## Sb2Se3, sheet
DFT-PBE results
electron affinity: 4.48 eV